PBEsol run on LaZnSn2 (P21/m, monoclinic) finished: mean distance between the Sn site and its first-shell neighbors = 2.748 Å
r2SCAN run on Y2Sn3Si2 (C2/m, monoclinic) finished: mean distance between the Sn site and its first-shell neighbors = 3.170 Å